Compound, Case, Theory, Remark, Vacuum work function [eV]
Fe2AsCl, 2D sheet, DFT-PBEsol, doubtful, 5.3